{"compound": "bare a-InGaZnO4 surface", "system": "C atom (in C5HF6O2; bonded to O and 2 C; one of 2 alike) of reacted hexafluoroacetylacetone (enol) (split into C5HF6O2 (on In and Zn) and H (on O)), adsorption density 0.86 nm⁻²", "method": "r2SCAN ΔSCF on r2SCAN+rVV10 geometries", "remark": "its lab check passed, but had no case like this; one small patch, and a learned potential made the glass; other products may be lower; less sure, as electrons probably drifted into a level that the hole pulls down", "core-level C 1s binding energy (from the vacuum level of the adsorbate-free surface, calibrated to one measured line) [eV]": 293.40}
{"compound": "OH-terminated α-cristobalite SiO2(101) with 4.9 single Si-OH groups per nm²", "system": "band of the antisymmetric C-H stretch of CH2 bonded to two C (one mode per cell) at the reacting site after the step O-H* + Ru(EtCp)(dmpd) → O-Ru(EtCp)* + Hdmpd (dmpd = 2,4-dimethylpentadienyl), in-plane cell area of 1.6 nm²", "method": "PBEsol", "remark": "not checked against measurements; the product may have lower forms; rough, from few k-points", "infrared intensity (per cell, summed over both in-plane directions) [km/mol]": 9.6}